- Ni5Al3 (Cmmm), randomly placed Al atoms on Ni sites, 6.2 per 100 lattice sites, or 10% of the Ni sites: DFT (PBEsol) typical Al–Al nearest-neighbor distance 2.64 Å, typical nearest-neighbor distance from Al to Ni 2.40 Å, typical Ni–Ni nearest-neighbor distance 2.51 Å
- PdAl intermetallic (P2_13, no. 198), antisite disorder, long-range order parameter 0.00, where 1 is ordered and 0 random: DFT (PBEsol) (remark: the lattice partly rebuilt itself on relaxing; a cell changed shape, which a film might not allow) typical Al–Al nearest-neighbor distance 2.75 Å, typical nearest-neighbor distance from Al to Pd 2.48 Å, typical Pd–Pd nearest-neighbor distance 2.77 Å
- Ti3Al (P63/mmc), randomly placed Ti atoms on Al sites, 6.2 per 100 lattice sites, or 25% of the Al sites: DFT (PBEsol) typical Al–Al nearest-neighbor distance 4.01 Å, typical nearest-neighbor distance from Al to Ti 2.81 Å, typical Ti–Ti nearest-neighbor distance 2.80 Å
- titanium aluminide (TiAl) (P4/mmm, no. 123), randomly placed Ti atoms on Al sites, 5.9 per 100 lattice sites, or 12% of the Al sites: DFT (PBEsol) typical Al–Al nearest-neighbor distance 2.81 Å, typical nearest-neighbor distance from Al to Ti 2.80 Å, typical Ti–Ti nearest-neighbor distance 2.79 Å